Simulation summary

formula; space group; theory; remark; ΔE_mix vs. R-3m SnBi2Sb and R-3m SnBi2As [meV atom⁻¹]
Sn3Bi6SbAs2; C2/m; PBEsol; doubtful: the cell and its end members may not have kept one structure; 3.581